DFT results

With GAM, we obtain for Hf$_{3}$ZrP$_{3}$O (space group Imma) a mean density of states in a window of roughly ±0.4 eV centred on E$_{F}$ of 0.521 states/eV per atom.
Calculations on the yttrium manganese germanide Y$_{3}$Mn$_{2}$Ge$_{7}$ (space group Cmmm) with DFT-PBEsol yield a mean density of states in a window of roughly ±0.4 eV centred on E$_{F}$ of 0.573 states/eV per atom.
Calculations on Ru$_{3}$IrCo$_{3}$ intermetallic (space group P3m1) with DFT (LDA) (remark: doubtful) yield a mean density of states in a window of roughly ±0.4 eV centred on E$_{F}$ of 1.119 states/eV per atom, a DOS spin polarization near E$_{F}$ of -7.56 % and a largest local spin magnetic moment μ$_{spin}$ of 1.598 μ_B.
With r²SCAN+D3(BJ), we obtain for 1T-vanadium diselenide a mean density of states in a window of roughly ±0.4 eV centred on E$_{F}$ of 0.581 states/eV per atom, a DOS spin polarization near E$_{F}$ of 78.59 % and a largest local spin magnetic moment μ$_{spin}$ of 1.319 μ_B.
Calculations on Vac$_{\mathrm{Sc}}^{0}$ (site 2 of 3) in LaSc$_{3}$Zn$_{4}$ intermetallic (space group P4/mmm) (calculated in a cell of 32 atoms) with DFT-HSE06 yield a mean density of states in a window of roughly ±0.4 eV centred on E$_{F}$ of 0.646 states/eV per atom.
Calculations on Vac$_{\mathrm{Ga}}^{0}$ (site 2 of 3) in Ca$_{2}$Zn$_{3}$Ga$_{4}$Sn intermetallic (space group P-4m2) (calculated in a cell of 30 atoms) with AM05 yield a mean density of states in a window of roughly ±0.4 eV centred on E$_{F}$ of 0.302 states/eV per atom.
Calculations on Se$_{\mathrm{As}}$ in AsP$_{3}$ (space group R3m) (substituted fraction x = 1/16) with r²SCAN+D3(BJ) yield a mean density of states in a window of roughly ±0.4 eV centred on E$_{F}$ of 0.184 states/eV per atom.
Calculations on the yttrium aluminum silicide YAlSi$_{2}$ (space group P-3m1) with DFT-PBEsol yield a mean density of states in a window of roughly ±0.4 eV centred on E$_{F}$ of 0.306 states/eV per atom.
Calculations on Li3Ag2Cu (space group Amm2) with AM05 yield a mean density of states in a window of roughly ±0.4 eV centred on E$_{F}$ of 0.308 states/eV per atom.
Calculations on HfSnS$_{2}$SeTe (space group P1) with rev-vdW-DF2 yield a mean density of states in a window of roughly ±0.4 eV centred on E$_{F}$ of 0.272 states/eV per atom and a mixing energy relative to Hf$_{2}$S$_{2}$SeTe and Sn$_{2}$S$_{2}$SeTe in the Pm structure of 20.30 meV/atom.
With r²SCAN+SOC, we obtain for Sn$_{\mathrm{Si}}$ in nickel monosilicide (space group Pmmn) (substituted fraction x = 1/16) (remark: doubtful: the cells may differ in a second way, such as a distortion that only some of them made, so their differences needn't come from the stated change) a mean density of states in a window of roughly ±0.4 eV centred on E$_{F}$ of 0.291 states/eV per atom.
Calculations on Sn$_{\mathrm{Sb}}$ in nickel gold indium antimonide Ni$_{2}$AuInSb (space group P3m1) (substituted fraction x = 1/6) with DFT-r2SCAN yield a mean density of states in a window of roughly ±0.4 eV centred on E$_{F}$ of 0.431 states/eV per atom.